Compound & Symmetry & Functional & Remark & Highest Γ-point phonon frequency [cm^-1] \\
\hline
AgZn$_2$GaSe$_4$ & I$\bar{4}$2m & HSE06 & without LO-TO splitting & 250 \\